DFT results

r2SCAN ΔSCF on r2SCAN+rVV10 geometries predicts that a Mo atom (in Cl4Mo; bonded to 4 Cl, and to 3 Rh of the surface) of the adsorbed product of the step MoCl5 → MoCl4* + Cl* on bare Rh(111) (coverage 1.01 per nm²) (remark: not checked against measurements; the product may have lower forms; about the mean of a spin-split line; may include a change of magnetic state; less sure for a transition metal in a compound) has a vacuum-referenced Mo 3d5/2 binding-energy shift from Mo bonded to 6 C in gas-phase molybdenum hexacarbonyl (using the adsorbate-free surface's work function) of -1.29 eV and a final-state (screening) part of the Mo 3d5/2 shift (relative to Mo bonded to 6 C in gaseous hexacarbonylmolybdenum, after adding the adsorbate-free surface's work function) of -3.14 eV.
r2SCAN-D4//PBE0-D3(BJ) predicts that the gas-phase reaction CoCp(CO)(NH3) → CoCp(NH3) + CO (remark: this method missed its lab check; a ground state's spin is unsure) has a bond dissociation energy at 298 K (as an enthalpy) of 161.5 kJ mol⁻¹.
rev-vdW-DF2 gives SiBrCH3* → CH3* + SiBr* on Si-terminated tetragonal MoSi2(112) (remark: the surface itself rearranges) a breaking C-Si bond distance at the TS of 2.14 angstrom, a magnitude of the imaginary frequency at the transition state in the rigid-slab approximation of 147 cm⁻¹, a Q_ads^TS (Bader, net) of -0.33 e and a ZPVE correction to the forward barrier height of -0.05 eV.
transition-state theory on r2SCAN+rVV10 gives the reaction O-[C3H9Si]* + Ru(EtCp)2 → O-Ru(EtCp)* + [C3H9Si]EtCp (Ru(EtCp)2 = bis(ethylcyclopentadienyl)ruthenium) at a full inhibitor layer of (dimethylamino)trimethylsilane (bound by SiMe3(NMe2) + H* → SiC3H9* + C2H7N; 3.4 per nm²) on amorphous InGaZnO4 with 6.9 OH per nm² (1.16 nm² cell, gas at 10 Pa) (remark: not checked against measurements; crowded by its periodic images; from a constrained structure, not a true saddle; one patch of a glass that a learned potential made; the slab has a lower form; with estimated vibrations) a base-10 logarithm of the Arrhenius A factor for reaction from the adsorbed precursor state in s⁻¹ at 250 °C of 12.7 and a log k (base 10, k in s⁻¹) for the surface reaction from the adsorbed state at 250 °C of -46.9.
ωB97X-D3(BJ) predicts that gaseous IrCp(CO)(py) (name: carbonyl(cyclopentadienyl)(pyridine)iridium) has a net Hirshfeld charge on the Ir atom of 0.00 e, a cyclopentadienyl Hirshfeld charge q(Cp) of -0.08 e, a q_Hirshfeld(CO) of -0.16 e and a Hirshfeld charge on the pyridine ligand of 0.25 e.
RPBE ΔSCF on r2SCAN+rVV10 geometries gives a Co atom (bonded to 5 C, and to 3 Ir of the surface) of intact adsorbed CoCp2 on bare Ir(111) (coverage 0.98 per nm²) (remark: its lab check passed, but had no case like this; partly dissociated, with a bond stretched by over 18%; its calibration, in a metal, may not carry over; less sure for a transition metal in a compound) a Co 2p3/2 binding energy (referenced to the Fermi level, calibrated to one measured line) of 778.56 eV.
harmonic transition-state theory on RPBE//rev-vdW-DF2 predicts that the reaction Ti(CH3CH(CH3)OH)(CH3CH(CH3)O)N* → Ti(CH3CH(CH3)O)N* + CH3CH(CH3)OH* on N/Ti-terminated TiN(100) (remark: a lower minimum than the products' lies just after the saddle) has a log10 of the reverse reaction rate per site in s⁻¹ at unit coverages and 300 °C of 11.0.
r2SCAN with a full core hole gives an O atom (of a hydroxyl; neighbours Zn at 1.96 Å (which has 4 O), Zn at 2.03 Å (5 O), Zn at 2.07 Å (5 O); H at 1.017 Å; 1.02 Å from the defect) at interstitial H (charge +1; as a hydroxyl; nearest metals Zn at 2.2 Å, Zn at 2.4 Å, Zn at 2.5 Å, In at 2.6 Å and In at 2.7 Å) in amorphous In-Zn oxide (In:Zn = 1:1) (remark: such values missed their lab check; a learned potential made the glass; includes a lasting rearrangement of the glass) an E_onset(with defect) − E_onset(without defect) for the same atom's O K-edge absorption of 1.87 eV and a ΔE_centroid (O K-edge XAS, relative to the same atom without the defect) of 0.91 eV.
optB88-vdW//r2SCAN+rVV10 gives the reaction Hf(OiPr)4 → Hf(OiPr)3* + OiPr* (with further changes of bonds; Hf(OiPr)4 = tetraisopropoxohafnium) on bare (001) face of TiSi2 in the C54 structure (Strukturbericht notation) (1.57 nm² supercell) (remark: r2SCAN+rVV10 missed its lab check on barriers; a higher saddle may lie on the way; a lower path may exist; other bonds change too; the slab has a lower form) an apparent activation energy relative to the separated reactants of -3.38 eV.
ωB97M-V//r2SCAN+rVV10 predicts that the reaction SiH4(g) + NH2* → NH(SiH3)* + H2(g) (exchange with a surface group; the two bonds swap partners) at a surface Ga atom on otherwise hydrogen-covered GaN(0001) surface (θ_H = 0.75 ML, neighbouring Ga site occupied by H, cell area 1.05 nm²) (remark: not checked against measurements; a higher saddle may lie on the way; the saddle covers only a later part of the step; the surface rearranged as it relaxed) has a forward barrier from the beginning of the reaction path of 1.46 eV, a TS energy vs. separated reactants of -0.29 eV and a reverse barrier height with respect to the products in their adsorbed state of 0.55 eV.
r2SCAN with a full core hole predicts that the O atom (of those within 4 Å) whose 1s level changes most at an O vacancy (charge +2) in indium gallium oxide (amorphous, 3 In per 1 Ga) (remark: such values missed their lab check; a learned potential made the glass; some sites include a lasting rearrangement of the glass) has an E_onset(defect) − E_onset(defect-free) for the O K edge of the same atom, averaged over the 5 sites bound to 2 In and 1 Ga of -0.17 eV, an E_onset(defect) − E_onset(defect-free) for the O K edge of the same atom, averaged over the 4 sites bound to 3 In and 1 Ga of -0.04 eV, a shift of the onset of the O K-edge absorption (relative to the same atom without the defect, mean over the 4 sites where it's bonded to 4 In) of -0.19 eV, a defect-induced shift of the O K-edge XANES centroid for the same atom (mean of 16 sites) of -0.07 eV, a lowest value over 16 sites of the oxygen K-edge X-ray absorption centroid shift, referenced to the same atom without the defect of -0.43 eV and a shift of the intensity-weighted mean energy of the oxygen K-edge absorption from the same atom's defect-free value, maximum over 16 sites of 0.41 eV.
harmonic transition-state theory on optB88-vdW//rev-vdW-DF2 gives the surface reaction CH3C(C)NCCH_ads → CH3C(C)NC_ads + CH_ads at the Co/Si-terminated (100) surface of CoSi (remark: the same calculation in rev-vdW-DF2 missed its lab check on barriers) a log10(kf/s⁻¹) at 200 °C of 0.0, a log10(kf/s⁻¹) at 300 °C of 2.4, a log10(kf/s⁻¹) at 400 °C of 4.0 and a log10 of the reverse reaction rate per site in s⁻¹ at unit coverages and 300 °C of 3.5.
HSE06-D3(BJ)//r2SCAN+rVV10 gives the etch step (*Ge)(*Si)SiH2 + H(g) → (*Si)SiH3 + *Ge• (H• breaking the Si-Ge back bond, from the Si side; once the site has reacted with 1 H2) on Si0.5Ge0.5(100)-(2×1), with one H on each dimer atom (at a site where one Si atom starts bonded to H at 1.49, H at 1.49, Si at 2.35, Ge at 2.39 Å, 1.22 nm² cell) (remark: not checked against measurements; one random arrangement of the alloy) an energy of the product relative to the separated reactants of -1.10 eV.
ωB97M-V//r2SCAN+rVV10 predicts that the reaction O-H* + O-MoO2Cl* → (O)2MoO2* + HCl (later ligand exchange; following O-H* + MoO2Cl2 → O-MoO2Cl* + HCl; the grafted Mo is bonded to two O of the surface) on monoclinic HfO2(-111) with hydroxyl coverages of 2.3 OH/nm² (terminal) and 2.3 OH/nm² (bridging) (1.31 nm² surface cell) (remark: not checked against measurements) has a ΔE to the non-interacting products (reaction energy) of 1.89 eV, a reaction energy to the separated products at the best site found of 1.58 eV and an energy change of reaction up to the adsorbed products of 2.93 eV.
PBEsol ΔSCF on r2SCAN+rVV10 geometries gives a C atom (in a molecule with no bond to the surface; bonded to 3 H and N; one of 8 alike) of intact adsorbed Sn(NMe2)4 on amorphous SiO2 with a surface OH density of 4.1 nm⁻² (surface concentration Γ = 0.69 nm⁻²) (remark: not checked against measurements; one small patch, and a learned potential made the glass; the surface is metastable, as it has a lower form; at best metastable, as a reacted form is lower) a C 1s CLS w.r.t. C coordinated to 3 H and 1 N in a free Sn(NMe2)4 molecule of 0.55 eV.
rev-vdW-DF2 predicts that the reaction CH2NH2* → CH2NH* + H* on Si-terminated TiSi(210) (axes b < c < a) (remark: not checked against measurements) has a reaction energy at infinite separation of the adsorbed species of -0.03 eV.
LDA on r2SCAN+rVV10 geometries gives a free-standing (001) film of 6 cation layers cut from anatase (I41/amd) TiO2 (2×2 cell, with 3 HF taken up on each face per 57 Å² cell) (remark: not checked against measurements; sensitive to the arrangement of H) a vacuum-level difference ΔE_vac between the two sides (absolute value) of 0.00 eV.
r2SCAN+rVV10//rev-vdW-DF2 gives the reaction H2* → 2 H* on Ru(0001) precovered with 1.9 PhEt per nm² (1.59 nm² cell, PhEt: ethylbenzene) (remark: not checked against measurements; an adsorbed state may be short-lived) a reaction energy at infinite separation of the adsorbed species of -0.65 eV.
r2SCAN+rVV10 + SOC gives Cl_Se defect in a free-standing 2H-MoSe2 monolayer (remark: such values missed their lab check) a (+1/0) donor level above the valence band of 0.94 eV, a (+1/0) donor level below the conduction band of 0.53 eV, an absolute (+1/0) transition level (vacuum level = 0) of -4.54 eV, a (0/-1) acceptor level above the valence band of 1.65 eV, a (0/-1) acceptor level below the conduction band of -0.19 eV and an absolute (0/-1) transition level (vacuum level = 0) of -3.83 eV.
PBE0-D3(BJ)//ωB97X-D3(BJ) gives the prereaction complex for the ligand exchange TaI5(g) + SiH3N(CH3)2(g) → Ta(N(CH3)2)I4(g) + SiH3I(g) (multiplicity: singlet) (remark: not checked against measurements) a 298 K enthalpy referenced to the isolated reactants of -51.4 kJ mol⁻¹.
a collision-limit estimate on ωB97M(2)//PBE0-D3(BJ) gives the gas-phase reaction Si(NMe2)3(NC4H8) → Si(NMe2)3 + NC4H8 (NC4H8: pyrrolidino) (remark: not checked against measurements) an upper-bound log10 k(p→∞) at 200 °C, with k in s⁻¹ of -24.9, an upper-bound log10 k(p→∞) at 300 °C, with k in s⁻¹ of -16.9 and an upper-bound log10 k(p→∞) at 400 °C, with k in s⁻¹ of -11.3.
ωB97M-V//ωB97X-D3(BJ) predicts that dissociative electron capture by gaseous NbO2Cl to give NbOCl + O⁻ (remark: not checked against measurements; unsure, as CCSD(T) disagrees) has a thermochemical threshold at 0 K of 5.13 eV.
r2SCAN+rVV10//rev-vdW-DF2 gives the reaction AlH2(acac)* → AlH(acac)* + H* on Al/Rh-terminated RhAl(110) (acac: acetylacetonate) (remark: the same calculation in rev-vdW-DF2 missed its lab check) an activation energy (Ea) relative to the adsorbed reactant state of 0.05 eV and a transition-state energy relative to the gas-phase reactant of -3.65 eV.
B2GP-PLYP-D3(BJ)//ωB97X-D3(BJ) predicts that vapor-phase W(C2H4)(CO)4 splitting into neutral W(C2H4)(CO)3 and CO fragments (remark: not checked against measurements) has a 0 K bond dissociation energy of 2.01 eV.